potassium tetrahydridozincate in Pnma, orthorhombic was studied in DFT (r2SCAN), where its bulk modulus equals 19 GPa.
C13H9N5Cl2 in P-1, triclinic was studied in hybrid DFT (HSE06), where its theoretical band gap equals 4.16 eV.
Within PBEsol+DMFT at 300 K, CrGeO4 in I41md (double counting: following, kelvin: 300) is found to have a magnetic ions' share of the states at the poorer edge of the gap by DMFT, taken as 0 if there is no gap or a wide band sets it of 0.00 %.
Cs2GeSe3 in C2/m, monoclinic was studied in the RPA on the volume (on r2SCAN's orbitals), where its volume by the RPA equals 37.07 Å³ per atom.
Within r2SCAN+U, Sr2GdCu3O7 in Pmmm, orthorhombic is found to have a shear modulus of 57 GPa and a Young's modulus of 150 GPa.
ReMn2B in Cmcm (transition: Néel) was studied in r2SCAN disordered spins, where its mean-field Néel temperature from disordered spins equals 1039 K.
Within DFT (r2SCAN), Fe6Ge5 in C2/m is found to have a net moment of 1.15 μB per atom.
Within DFT (r2SCAN), CuMn5S8 in F-43m, cubic is found to have a net moment of 0.71 μB per atom.